First-principles data

compound, space group, system, functional, remark, result
HfO8Sn3, C222, -, HSE06, doubtful: two programs disagree under PBEsol, harmonic mean of the directional hole effective masses 2.381 m_0
Hf2S3Te, C2/m, +2% uniaxial strain along [010], HSE06+D3(BJ), -, calculated band-gap energy 0.69 eV
C30H18, C2/c, at 2 GPa, AK13, -, electron effective mass 1.44 m_0
NiO2Zn, R3m, 90° spiral spin structure, PBEsol, -, net magnetization 0.00 μB per atom
AlNbO6Pb2, Fm-3m, in the unit cell of Ba2AlNbO6, vdW-DF2, doubtful, harmonic mean of the directional hole effective masses 0.812 m_0
Hf2LiO6Sc, R3, in the unit cell of LiScPb2O6, N12-SX, -, electron effective mass 1.72 m_0
S7Sn3TeZr, P3m1, uniaxial strain ∥ [1-100]: +0.8%, r²SCAN+rVV10, -, V/N 24.3 A^3/atom
Au3Mg4Sb, I4/mmm, -, PBEsol, -, single-crystal elastic constant C33 108.6 GPa; single-crystal elastic constant C44 36.50 GPa; VRH Poisson's ratio 0.346; longitudinal wave speed cL in a polycrystal 3.534 km/s; transverse acoustic velocity vT in polycrystalline form 1.713 km/s; θD from elastic constants 215.8 K